Calculated properties

According to PBEsol0, carbon ditelluride (space group Pbcn) has a computed energy gap of 2.0 eV.
At the EAM (force field) level, CoNiCuAl2 (space group P3m1) (at 3 GPa) shows an atomic volume of 14 Å³ per atom.
According to rMS-RPBEl, Ni3CuAl6 (space group P3m1) (remark: doubtful: it includes the strain energy of another functional's geometry) has a heat of formation of -0.5 eV per atom.
According to DFT-PBEsol, ordered Y3Au2Al0.5Ga0.5 (space group Cmmm) has an atomic volume of 22 Å³ per atom.
At the DD-r²SCANH level, pyrochlore Bi2Sn2O7 (space group Fd-3m) shows a computed min. direct gap of 4.671 eV.
According to DFT (r2SCAN), Hf3NbZn8 (space group P3m1) has a theoretical density of 10.11 g/cm^3, a mean nearest-neighbour distance of 2.651 Å, a lattice parameter a of 5.136 Å, a lattice parameter c of 8.282 Å and a mean distance between the hafnium site and the 16 closest atoms of 3.035 Å.
At the vdW-DF level, LuTeF (space group Cmcm) (remark: doubtful: it includes the strain energy of another functional's geometry) shows a heat of formation of -2.6 eV per atom.
According to DFT (LDA), KCuSe (space group P6_3/mmc) has a computed min. direct gap of 0.298 eV.